Simulation summary

Within MACE-MPA-0 (machine-learned potential), O substituting for N (next to 4 Hf and 2 Zr) in HfZrN2 (space group Pmma) (1 in 16) is found to have a substitutional energy of -1.5 eV.

Pd substituting for Pt in CoPtSi2 (space group Pmn21) (1 in 8) was studied in r2SCAN (remark: doubtful: it includes the strain energy of another functional's geometry), where its substitutional energy equals 0.6 eV.

Within LAK, Si substituting for Ga (site 2 of 2) in InGa2Al3N6 (space group P1) (1 in 4) (remark: doubtful: it includes the strain energy of another functional's geometry) is found to have a substitutional energy of 0.6 eV.

Within PBE, a S atom occupying a N lattice site (S_N) (site 4 of 4) in α-Si3N4 (1 out of 16) (remark: doubtful: it includes the strain energy of another functional's geometry) is found to have a substitutional energy of 4.6 eV.

A Sr atom occupying a Ca lattice site (Sr_Ca) in calcium platinum silicide CaPtSi3 (space group I4mm) (1 out of 5) was studied in PBEsol, where its substitutional energy equals 0.0 eV.

Within vdW-DF2, a S atom occupying a F lattice site (S_F) (site 3 of 3) in Ba2HF3 (space group R3m) (1 out of 12) (remark: doubtful: it includes the strain energy of another functional's geometry) is found to have a substitutional energy of 6.2 eV.

Within r2SCAN, a La atom occupying a Th lattice site (La_Th) in thorium osmium boride ThOs2B2 (space group Fddd) (1 out of 6) is found to have a substitutional energy of 0.2 eV.

Within r2SCAN, a Ni atom occupying a Co lattice site (Ni_Co) in TiMoCo intermetallic (space group Ima2) (1 out of 8) (remark: doubtful: it includes the strain energy of another functional's geometry) is found to have a substitutional energy of -0.2 eV.

Within rev-vdW-DF2, a Sb atom occupying a Mo lattice site (Sb_Mo) in 2H-MoSe2 (1 out of 8) is found to have a substitutional energy of 4.6 eV.

Within LDA, a Sc atom occupying a Ti lattice site (Sc_Ti) (3-fold site) in titanium carbide Ti8C5 (space group R-3m) (1 out of 16) (remark: doubtful: it includes the strain energy of another functional's geometry) is found to have a substitutional energy of 0.4 eV.

An In atom occupying an Al lattice site (In_Al) in cadmium aluminum sulfide CdAl2S4 (space group I4_1/amd) (1 out of 8) was studied in PBEsol, where its substitutional energy equals 1.4 eV.

Br substituting for S in Hf2SSe2Te (space group P3m1) (under +1.2% of biaxial strain in the (0001) plane (on the ordered crystal's own axes), 1 in 4) was studied in PBE+D3(BJ), where its substitutional energy equals 0.4 eV.